Simulation summary

Formula; Symmetry; Case; Method; On-site force constant of Fe (softest direction) [eV/Å²]; On-site force constant of Fe (intermediate direction) [eV/Å²]; On-site force constant of Fe (stiffest direction) [eV/Å²]
wurtzite ZnO; P63mc; interstitial Fe, charge +3, 5 unpaired electrons; HSE06; 15.1; 18.8; 30.0